Task: estimate the r2SCAN+rVV10 result for BaCaMnTe3 in No. 63.
Answer: computed direct-gap volume deformation potential aV 1.85 eV, d ln μ/d ln V of the magnetic moment μ 0.07 and bulk modulus 30.5 GPa

Task: estimate the r2SCAN+rVV10 result for ordered Sn0.75Ge0.25Se in No. 6.
Answer: computed direct-gap volume deformation potential aV 2.77 eV and bulk modulus 28.3 GPa

Q: What does r2SCAN meta-GGA give for AgPtF5 in C2/c?
A: The computed direct-gap volume deformation potential aV is -0.64 eV and the bulk modulus is 19.1 GPa.

Task: estimate the r2SCAN+rVV10 result for Ba2CaSb2 in No. 14.
Answer: computed direct-gap volume deformation potential aV 1.15 eV and bulk modulus 28.5 GPa

Q: What does r2SCAN meta-GGA give for CaMgZn2O4 in No. 121?
A: The computed direct-gap volume deformation potential aV is -0.58 eV and the bulk modulus is 88.6 GPa.

Q: What does r2SCAN meta-GGA give for potassium orthovanadate in No. 121?
A: The computed direct-gap volume deformation potential aV is -0.59 eV and the bulk modulus is 37.9 GPa.

Q: What does r2SCAN meta-GGA give for CaInF5 in Immm?
A: The computed direct-gap volume deformation potential aV is -4.90 eV and the bulk modulus is 70.2 GPa.

Task: estimate the r2SCAN+rVV10 result for ZnGe2F6 in No. 15.
Answer: computed direct-gap volume deformation potential aV -0.51 eV and bulk modulus 11.3 GPa

Q: What does r2SCAN+U give for Mn3Cr(PO4)4 in No. 6?
A: The computed direct-gap volume deformation potential aV is 0.58 eV, the d ln μ/d ln V of the magnetic moment μ is 0.13 and the bulk modulus is 63.6 GPa.

Q: What does r2SCAN meta-GGA give for La2WO6 in P212121?
A: The computed direct-gap volume deformation potential aV is 0.44 eV and the bulk modulus is 119 GPa.

Q: What does r2SCAN+U give for ZnFeSnO4 in No. 91?
A: The computed direct-gap volume deformation potential aV is -1.40 eV, the d ln μ/d ln V of the magnetic moment μ is 0.03 and the bulk modulus is 158 GPa.

Task: estimate the r2SCAN+rVV10 result for ordered SnSe1.5S0.5 in No. 2.
Answer: computed direct-gap volume deformation potential aV 2.68 eV and bulk modulus 23.2 GPa

Task: estimate the r2SCAN meta-GGA result for CuInZrS3 in No. 63.
Answer: computed direct-gap volume deformation potential aV 5.85 eV and bulk modulus 39.4 GPa

Q: What does r2SCAN meta-GGA give for Ag2F5 in No. 12?
A: The computed direct-gap volume deformation potential aV is -1.89 eV, the d ln μ/d ln V of the magnetic moment μ is -1.06 and the bulk modulus is 28.0 GPa.

Q: What does r2SCAN+rVV10 give for Sr2SnTe4 in No. 40?
A: The computed direct-gap volume deformation potential aV is 2.20 eV and the bulk modulus is 23.8 GPa.

Q: What does r2SCAN meta-GGA give for Ti2Ru3As2 in No. 160?
A: The computed direct-gap volume deformation potential aV is -5.61 eV and the bulk modulus is 208 GPa.

Q: What does r2SCAN meta-GGA give for Ag3PdSc3O8 in No. 12?
A: The computed direct-gap volume deformation potential aV is -1.03 eV and the bulk modulus is 91.9 GPa.

Q: What does r2SCAN+U give for Rb2Ni(H2P2O7)2·2H2O in No. 2?
A: The computed direct-gap volume deformation potential aV is -0.79 eV, the d ln μ/d ln V of the magnetic moment μ is -0.02 and the bulk modulus is 22.9 GPa.

Q: What does r2SCAN+rVV10 give for K2Sc2TeS6 in No. 12?
A: The computed direct-gap volume deformation potential aV is -0.56 eV and the bulk modulus is 40.7 GPa.

Q: What does r2SCAN meta-GGA give for In6MoO12 in No. 148?
A: The computed direct-gap volume deformation potential aV is -3.12 eV and the bulk modulus is 172 GPa.

Q: What does r2SCAN+U give for Sn3MoF9 in No. 9?
A: The computed direct-gap volume deformation potential aV is 1.76 eV, the d ln μ/d ln V of the magnetic moment μ is 0.00 and the bulk modulus is 13.0 GPa.

Task: estimate the r2SCAN+rVV10 result for Bi4GeS7 in P-3m1.
Answer: computed direct-gap volume deformation potential aV 4.81 eV and bulk modulus 33.7 GPa

Q: What does r2SCAN+rVV10 give for NSe2 in No. 1?
A: The computed direct-gap volume deformation potential aV is 0.94 eV and the bulk modulus is 4.8 GPa.

Task: estimate the r2SCAN meta-GGA result for SnNb2O6 in R3.
Answer: computed direct-gap volume deformation potential aV 3.22 eV and bulk modulus 62.3 GPa